T-phase (P42/nmc) HfO$_{2}$ (101) film with 6 layers of metal ions and vacuum on both sides, 2 Dy on Hf sites and 1 O vacancy per 45 Å² cell, dopants in the innermost layers, clean surfaces, indices of the 3.6 × 3.6 × 5.2 Å bulk cell; LDA on r2SCAN+rVV10 geometries (remark: not checked against measurements; the doped film is only metastable); solution energy (taking up bixbyite Dy2O3 and giving off monoclinic HfO2): -0.243 eV per Dy; absolute value of the change in the vacuum potential jump on dopant incorporation: 0.36 eV